We ran WC on neutral interstitial Cu (Cuᵢ) in tetragonal NbSi₂C₃ (space group I-4m2) (30-atom cell) and found that its density of states within about 0.4 eV of the Fermi energy is 0.347 states/eV per atom.

When an As dopant on a P site (As_P) in tetragonal Pd₅InP (space group P4/mmm) (25% As) is calculated with r2SCAN meta-GGA, the density of states within about 0.4 eV of the Fermi energy is 0.207 states/eV per atom.